{"formula": "triclinic HfGe3O8", "sg": "P-1", "case": "P-1 order with 46% unlike pairs", "xc": "PET-MAD-S 1.6+D3(BJ) (machine-learned potential)", "configurational energy (P2 ordering taken as zero) [meV per atom]": -1.892}
{"formula": "monoclinic Hf2ZrSnS8", "sg": "C2/m", "xc": "BEEF-vdW", "remark": "doubtful: it includes the strain energy of another functional's geometry", "configurational energy (P2 ordering taken as zero) [meV per atom]": 0.024}
{"formula": "orthorhombic In2AlGaP2As2", "sg": "Ima2", "xc": "rMS-RPBEl", "remark": "doubtful: it includes the strain energy of another functional's geometry", "configurational energy (P2 ordering taken as zero) [meV per atom]": 6.238}